First-principles data

ReB2S4 (No. 2) | hybrid DFT (HSE06) | computed Eg^dir: 1.98 eV
Y3TaO7 (C2221) | hybrid DFT (HSE06) | computed Eg^dir: 5.42 eV
Cs2AgNbSe4 (Fddd) | hybrid DFT (HSE06) | computed Eg^dir: 2.80 eV | computed SOC-corrected band gap: 2.65 eV
Ba2Se3 (No. 109) | hybrid DFT (HSE06) | computed Eg^dir: 1.55 eV
LiIrSe2 (No. 166) | hybrid DFT (HSE06) | computed Eg^dir: 1.87 eV
ZnMnS2 (No. 115) | hybrid DFT (HSE06) | computed Eg^dir: 3.56 eV
Ba9AgCd4Sb9 (No. 26) | hybrid DFT (HSE06) | computed Eg^dir: 0.50 eV
HfV2O6 (C2/m) | r2SCAN+U | computed Eg^dir: 1.46 eV
wurtzite beryllium selenide | hybrid DFT (HSE06) | computed Eg^dir: 5.01 eV | computed SOC-corrected band gap: 3.93 eV [measured: BeSe (F-43m): band gap = 4.0 eV; BeSe (zincblende, F-43m): smallest direct gap = 5.5 eV (direct gap at zone centre)]
AgBe3AlO5 (No. 164) | hybrid DFT (HSE06) | computed Eg^dir: 4.11 eV
orthorhombic La2TiO5 | HSE06+D3 | computed Eg^dir: 5.37 eV | computed SOC-corrected band gap: 5.22 eV | crystal density: 5.62 g/cm³ | E_hull (compound itself excluded from the hull): 8 meV atom⁻¹ [measured: density = 5500 kg/m³]
ZnAu2SiTe4 (No. 82) | hybrid DFT (HSE06) | computed Eg^dir: 0.62 eV
Ba6Pb10Zr5O16Se4S6 (No. 139) | DFT (r2SCAN) | computed Eg^dir: 0.76 eV
Na2Zn4W4SiO16F6 (C2/m), no spin | r2SCANh | computed Eg^dir: 4.54 eV | crystal density: 6.32 g/cm³
ScZr2TaO8 (P-1) | hybrid DFT (HSE06) | computed Eg^dir: 5.04 eV
MgIn2Se2I2 (No. 166) | hybrid DFT (HSE06) | computed Eg^dir: 1.75 eV